Calculated properties

| Compound | System | Functional | Remark | Result |
|---|---|---|---|---|
| amorphous In-Zn oxide (In:Zn = 2:1) | O atom (neighbours Zn at 1.92 Å (which has 4 O), Zn at 1.97 Å (4 O), Zn at 2.03 Å (4 O), In at 2.22 Å (6 O); 2.7 Å from the defect) at an O vacancy holding two H (charge 0; as two H on metals; the missing O was bonded to 2 In and 2 Zn; nearest metals In at 2.1 Å, Zn at 2.2 Å, Zn at 2.3 Å, In at 2.3 Å and Zn at 3.3 Å) | HSE06 ΔSCF on r2SCAN geometries | not checked against measurements; a learned potential made the glass | O 1s core-level shift (CLS) from the mean O binding energy in the pristine film -0.31 eV |
| hydroxylated monoclinic ZrO2(-111), with 4.5 bridging OH per nm² | reaction MoCl5 → MoCl4* + Cl*, 1.33 nm² cell | r2SCAN+rVV10 | this method missed its lab check on barriers; an unconfirmed saddle; includes a rearrangement of the surface; other bonds change too; the saddle may be that of another motion | ETS − EIS, with the adsorbed state as initial state (IS) 0.39 eV |
| FeB-type TiB | r2SCAN-optimized geometry with lattice parameters b < c < a | LAK | - | areal ballistic conductance for transport normal to the (111) plane 0.847 ×10¹⁵ S/m² |
| non-crystalline In-Ga oxide of metal composition In:Ga = 1:2 | Ga atom (bonded to 5 O at 1.87 to 2.07 Å), pristine structure from quench run 1 | r2SCAN with semicore states | such values missed their lab check; a learned potential made the glass | ⁷¹Ga QCC (C_Q) 19.1 MHz |
| the gas-phase oxidative addition IrCp(CO) + Si2H6 → Ir(SiH3)2Cp(CO) | - | ωB97X-D3(BJ) | - | cleaved Si-Si bond distance in the product 3.05 angstrom; Mayer bond index of the former Si–Si bond in the product 0.13; product Ir-Si bond length (bond formed by the reaction) 2.35 angstrom; Ir Hirshfeld charge (product) 0.04 e |
| unsupported (110) nanosheet of 2 cation layers taken from the Pbcn polymorph of TiO2 (isostructural with α-PbO2) | indices defined for lattice constants 4.5, 5.5, 4.9 Å, nothing adsorbed | one-shot HSE06 on r2SCAN+rVV10 orbitals and geometries | not checked against measurements; the k-mesh can miss a band edge | energy from the valence band maximum to the vacuum level (average of both surfaces) 8.54 eV |
| baddeleyite-type HfO2 | N_O–N_O pair, charge +2, spin 1, on the O site with 3 Hf at a mean 2.08 Å and the O site with 3 Hf at a mean 2.08 Å, about C1 symmetry, nucleus: O with 4 Hf at 2.12 to 2.33 Å, 2.85 Å from the atom with the most spin | HSE06 | - | ¹⁷O principal hyperfine coupling constant (smallest in magnitude) -0.52 MHz; ¹⁷O A-tensor eigenvalue of intermediate magnitude -0.85 MHz; ¹⁷O principal hyperfine coupling constant (largest in magnitude) -4.09 MHz; core contribution to the ¹⁷O Fermi contact term 0.77 MHz |
| CO2* → CO* + O* on Ru(0001) at a CO precoverage of 5.9 nm⁻² | cell cross-section 1.02 nm^2 | harmonic transition-state theory on rev-vdW-DF2 | this method missed its lab check on clean surfaces' barriers | log10 of the rate constant of the forward reaction in s⁻¹ at 200 °C 10.7; log10 of the rate constant of the forward reaction in s⁻¹ at 300 °C 11.2; log10 of the rate constant of the forward reaction in s⁻¹ at 400 °C 11.5; log10(k_rev/s⁻¹) at 300 °C, per site at unit coverages -0.6 |
| glassy Ga2O3 | one H2O molecule, energetically preferred site in one glass model, centered 2.3 Å from the nearest atom of the unperturbed network, closest approach H–O at 1.68 Å, guest at rest | r2SCAN+rVV10 | a learned potential made the glass; for the intact gas, which may also react with the glass | atoms-in-molecules (AIM) net molecular charge -0.01 e; maximum bond length in the molecule 0.996 angstrom; maximum atomic displacement of the glass 0.49 angstrom; glass strain energy 0.55 eV |
| reaction Al(iPr-amd)Cl2* → Al(iPr-amd)Cl* + Cl* on Al/Co-terminated CoAl(110) | iPr-amd: N,N'-diisopropylacetamidinate | RPBE//rev-vdW-DF2 | - | transition-state energy referenced to the vapor-phase reactant 1.10 eV |
| amorphous SiO2 with 4.1 OH per nm² | C atom (in a molecule with no bond to the surface; bonded to 2 H and 2 C; one of 2 alike) of intact adsorbed 3-hexyne, coverage 0.69 per nm² | PBEsol ΔSCF on r2SCAN+rVV10 geometries | its lab check passed, but had no case like this; one small patch, and a learned potential made the glass; the surface is metastable, as it has a lower form | C 1s binding energy (referenced to the vacuum level of the adsorbate-free surface, calibrated to one measured line) 291.09 eV |
| NH2/NH-terminated amorphous Si3N4 (4.3 NH2/nm², 4.3 NH/nm²) | reaction Ru(dmbd)(CO)3 → Ru(dmbd)(CO)2* + CO (Ru(dmbd)(CO)3 = tricarbonyl(2,3-dimethylbutadiene)ruthenium) at a full inhibitor layer of acetic acid (bound by AcOH + NH2* → C2H3O2* + NH3; 4.3 per nm²), less one molecule per cell,, 1.16 nm² periodic slab, gas held at 10 Pa | transition-state theory on r2SCAN+rVV10 | not checked against measurements; an unconfirmed saddle; its edge-sharing tetrahedra may be unusually reactive; one patch of a glass that a learned potential made; the separated products may be too high; the slab has a lower form; with estimated vibrations | log10 of the site-normalised net rate (s⁻¹) at 150 °C, parallel reactions not considered -15.1; log10 of the site-normalised net rate (s⁻¹) at 250 °C, parallel reactions not considered -12.3; log10 of the site-normalised net rate (s⁻¹) at 350 °C, parallel reactions not considered -10.4 |